Calculated properties

Task: estimate the r2SCAN+rVV10 result for a surface O atom (bonded to 2 Al; 4.9 Å below the adsorbate-free surface's top heavy atom) beside reacted Hf(NEtMe)4 (turned into C12H33HfN4 (with H from the slab, on O)) on amorphous Al2O3 with 7.2 OH per nm² (coverage 0.45 per nm²) (remark: one small patch, and a learned potential made the glass; the surface is metastable, as it has a lower form; other products may be lower).
Answer: shortest bond length O-Al 1.70 Å and longest bond length O-Al 1.72 Å